Calculations on Nb4Cr (I4/m) with PBEsol yield an average volume per atom of 16.2 Å3/atom.